Simulation summary

Formula  Symmetry  Functional  Mass density [g/cm³]  Formation energy ΔEcp relative to the most competing phases [meV/atom]  Crystal binding energy relative to isolated atoms [eV/atom]
Sr₂LaTaO₆  P1, #1  r²SCAN  6.54  9  6.62